Simulation summary

HfCr2Al5 (C2/m), neutral Hf-on-Al antisite (next to 8 Al and 4 Hf), 32-atom cell
functional: HSE
near-Fermi-level density of states (DOS, window half-width ≈ 0.4 eV): 0.412 states/eV per atom

ordered Sn0.2Ge0.8Se0.8Te0.2 (#8)
functional: GGA-PBEsol
a-axis length: 6.961 angstrom
b-axis length: 4.019 angstrom
length of lattice vector c: 17.04 angstrom

HfNb11 (C2/m), neutral Hf-on-Nb antisite (site 2 of 5), 36-atom cell
functional: r²SCAN
near-Fermi-level density of states (DOS, window half-width ≈ 0.4 eV): 1.338 states/eV per atom

MgLa2 (Cmcm), (100) surface, 7.6 Å film
functional: v2-sregTM
near-Fermi-level density of states (DOS, window half-width ≈ 0.2 eV): 1.249 states/eV per atom